1. TiTe (titanium monotelluride) in Pnma, orthorhombic: DFT-PBEsol density 7.073 g/cm^3, avg. NN distance rNN 2.681 angstrom, lattice parameter along the a axis 6.726 angstrom, b lattice parameter 3.678 angstrom, lattice parameter c 6.660 angstrom, average Ti-site bond length (8 nearest neighbors) 2.864 angstrom